Simulation summary

HfTaNbN3 (space group #107) was studied in PET-MAD-S 1.6 (machine-learned potential), where its volume equals 11 Å³ per atom.
D022 NbAl3 (space group #139) (at a pressure of 15 GPa) was studied in PET-MAD-S 1.6 (machine-learned potential), where its volume equals 14 Å³ per atom.